DFT results

formula  system  theory  distance from central Cr to ligand O [Å]  interatomic distance d(Cr-F) [Å]  θ(F–Cr–O) [degrees]  O–Cr–O angle [degrees]
gaseous CrO2F  name: fluorodioxochromium  ωB97X-D3(BJ)  1.552  1.732  122  115